* monoclinic ferric arsenate, for T = 600 K: r²SCAN+U lattice thermal conductivity (a) 2.4 W/(m K), lattice thermal conductivity (b) 2.0 W/(m K), lattice thermal conductivity (c) 2.8 W/(m K)